DFT results

Task: estimate the PBE result for the B3 AlP(110) surface (thickness t = 9.7 Å).
Answer: electron affinity 4.72 eV

Task: estimate the HSE06@PBE result for a 2D slab of YLuCl6 in C2, no. 5 (N = 3 layers).
Answer: electron affinity 2.81 eV